Calculated properties

Q: What does DFT-HSE06 give for orthorhombic Na₂CdCl₄ [Pbam, no. 55]?
A: The computed band gap is 5.12 eV.